Simulation summary

## 2H-MoSe$_2$ [P6$_3$/mmc, #194], Ca at the Mo position
r²SCAN+rVV10 with HSE06 band edges results
remark: a further charge may be stable
highest stable defect charge state: 0.00 e
lower limit of the stable charge states: -2 e

## cubic InAl$_3$P$_4$ [P-43m, #215], W at the Al position, atomically ordered alloy
DD-RSH-CAM results
remark: a charge may not be stable
highest stable defect charge state: 2 e

## InAlP2 [P-4m2], Sb on In's site
HSE06 hybrid DFT results
highest stable defect charge state: 2 e
lower limit of the stable charge states: -1 e

## cubic Al$_8$SbAs$_7$ [F-43m, #216], Ge at the Sb position, atomically ordered alloy
r²SCAN with HSE06 band edges results
remark: this method missed its lab check
highest stable defect charge state: 0.00 e
lower limit of the stable charge states: -1 e

## rhombohedral LaAlO$_3$ [R-3c, #167], Bi at the La position
r²SCAN with HSE06 band edges results
remark: a further charge may be stable
highest stable defect charge state: 0.00 e

## B1 PbSe, Na at the Pb position
DD-RSH-CAM results
remark: this method missed its lab check
highest stable defect charge state: 0.00 e
lower limit of the stable charge states: -1 e

## Ga7AlAs8 [F-43m], Ge on Al's site, an ordered alloy
HSE06 hybrid DFT results
remark: this method missed its lab check
highest stable defect charge state: 1 e
lower limit of the stable charge states: 0.00 e

## zinc-blende InSb, Br at the Sb position
HSE06 hybrid DFT results
remark: this method missed its lab check
highest stable defect charge state: 2 e
lower limit of the stable charge states: 0.00 e

## cubic Sc$_2$O$_3$, interstitial N
r²SCAN with HSE06 band edges results
remark: a lower state may be missing; a further charge may be stable
highest stable defect charge state: 3 e

## α-CaF$_2$, Au at the Ca position
r²SCAN with HSE06 band edges results
remark: a charge may not be stable; a further charge may be stable; the carriers may be the host's own; this method missed its lab check
highest stable defect charge state: 3 e

## orthorhombic Sb$_2$Se$_3$ [Pnma, #62], Te at the Se position, Wyckoff position 4c, coordinated by 3 Sb at an average distance of 2.87 Å
DD-RSH-CAM results
remark: a charge may not be stable; a further charge may be stable
highest stable defect charge state: 2 e
lower limit of the stable charge states: 0.00 e

## HfZrO$_4$ [P-1, #2], Sr at the Zr position, atomically ordered alloy
r²SCAN with HSE06 band edges results
remark: a further charge may be stable
highest stable defect charge state: 0.00 e
lower limit of the stable charge states: -2 e